Hg3Te2I2 (space group Cmm2) / DD-r2SCANH with spin-orbit coupling / calculated band-gap energy 1.76 eV [lab value: Hg3Te2I2 (C2/c): band gap 1.93 eV]
Er2Au2Sn (space group P42/mnm) / linear response in r2SCAN / electron-phonon coupling strength 0.39
Mg2WO5 (space group Cmcm), temperature: 300, carriers: holes, doping: 19 / r²SCAN / hole drift mobility along the second-best axis at room temperature from AMSET 8 cm2/V·s / relative contribution of polar optical phonons to hole scattering in the pure crystal at room temperature 99 % / polar optical phonon scattering rate of holes in the pure crystal at room temperature 139.8 per ps / hole mobility at p = 10¹⁹ cm⁻³ and 300 K (AMSET) 8 cm2/V·s / AMSET-predicted p-type electrical conductivity at a carrier density of 10¹⁹ cm⁻³ and T = 300 K 13 S/cm / AMSET best-axis power factor S²σ at optimal hole doping at room temperature 9.2 μW/(cm K²)
anatase TiO2 / Meep, on r2SCAN with the gap of HSE06 / flat-lens zone efficiency at λ = 532 nm 51 %
Rb2Si4O9 (space group P-1) / r2SCAN0 / enthalpy of formation -2.89 eV per atom [lab value: Rb2Si4O9 (phase not stated): formation enthalpy -1030 kcal/mol (298 K)]
InMg2SbSe2 (132) surface (space group Imm2) / r²SCAN / surface formation energy 0.47 J m⁻²
PdGe2O6 (space group P4_2/mnm) / r²SCAN / elastic shear modulus 121 GPa / E-modulus 312 GPa
Be5Si2N6 (space group Pmma) / HSE06 / calculated band-gap energy 4.27 eV
ZrMg4N4 (space group P-1) / r2SCAN, at 300 K with vibrations / mean atomic volume at room temperature (r²SCAN, lattice vibrations included) 12.95 Å^3/atom
AlLaTeO6 (space group P312) / r2SCAN, Reuss's bound at 300 K / r2SCAN Reuss-averaged bulk modulus at room temperature 143.8 GPa
PbBiSe3 (space group Cm), no spin / r2SCAN+rVV10 / enthalpy of formation -0.39 eV per atom
AuK (space group P6_3/mmc) / r2SCAN+rVV10 / enthalpy of formation -0.26 eV per atom
ScLu3O6 (space group Ia-3) / MPB, on r2SCAN with the gap of HSE06 / short-wavelength limit of anomalous group-velocity dispersion in a waveguide 564 nm
CsHgGaTe3 (space group C2/c), temperature: 300 / Boltzmann equation in PET-MAD, on a structure that the potential relaxed and DFT didn't / direction-averaged lattice thermal conductivity at room temperature from the phonon BTE with a machine-learning interatomic potential 0.34 W m⁻¹ K⁻¹ / largest eigenvalue of the κ_l tensor at room temperature (MLIP + BTE) 0.41 W m⁻¹ K⁻¹ / lowest principal lattice thermal conductivity (LTC) at room temperature from a phonon BTE calculation with a machine learning potential (MLP) 0.22 W m⁻¹ K⁻¹ / MLIP-based Boltzmann-transport lattice thermal conductivity anisotropy (highest/lowest direction) at room temperature 1.81 / isotropic average of κ_l at room temperature in the absence of isotopic disorder (MLFF-based Boltzmann transport calculation) 0.35 W m⁻¹ K⁻¹ / average phonon linewidth-to-frequency ratio at room temperature from the Boltzmann transport equation with a machine-learned interatomic potential 5.20 %
MgAuZn (space group P4/nmm), (001) surface / r²SCAN / surface formation energy 0.77 J m⁻²
Pd3P4S2 (space group Pbca), wavelength: 630, thickness: 500, diameter: 5, bias: 0, gap: HSE06, bands: semilocal / HSE06, with r2SCAN's spin-orbit correction / calculated photodiode band gap 1.51 eV